{"compound": "Pb2SnSTeSe", "space_group": "Cmcm, #63", "method": "LAK", "remark": "doubtful: it includes the strain energy of another functional's geometry", "mixing energy relative to Pb2SnSSe2 and Pb2SnSTe2 in the I4/mmm structure [meV atom⁻¹]": 7.282}
{"compound": "cubic CaSiO3 perovskite", "space_group": "Pm-3m, #221", "system": "substitutional Nb impurity at the Ca site (NbCa), sublattice concentration 1/8", "method": "mBEEF", "substitution energy E_sub [eV]": 7.88}
{"compound": "Ru2Ir2CuAl3", "space_group": "R-3m", "method": "HSE06 hybrid DFT", "remark": "doubtful: it includes the strain energy of another functional's geometry", "ΔEf [eV atom⁻¹]": -0.68}
{"compound": "Pt5Ni4Cu", "space_group": "P4/mmm, #123", "method": "GGA-PBEsol", "C13 [GPa]": 198.5, "C33 [GPa]": 297.8, "C44 [GPa]": 125.7, "largest single-site spin moment (m_max) [Bohr magnetons]": 0.739, "Poisson's ratio (Voigt–Reuss–Hill average)": 0.324, "isotropic aggregate VP [km s⁻¹]": 4.786}